- orthorhombic PbCsSb (space group Cmc2₁, no. 36): PET-MAD-S 1.6+D3(BJ) (machine-learned potential) volume 43 Å³ per atom
- AlZr₃C₂ MAX phase (space group P6₃/mmc, no. 194), substitutional germanium on the carbon site (GeC), 1-in-12 replacement: PBEsol substitution energy 2.5 eV
- ScFe8Al3 (space group P3m1), neutral Sc-on-Al antisite (next to 3 Al, 12 Fe and 1 Sc), 36-atom cell: r2SCAN density of states within about 0.4 eV of the Fermi level 0.675 states/eV per atom, spin polarisation near the Fermi level -31.10 %, net spin moment of the cell 52.79 μB, largest spin moment on one atom 2.511 μB
- rhombohedral Al₄Ni₂CoIr (space group R-3m, no. 166): r2SCAN+rVV10 density of states within about 0.4 eV of the Fermi level 0.355 states/eV per atom, spin polarisation near the Fermi level -17.26 %, largest spin moment on one atom 1.265 μB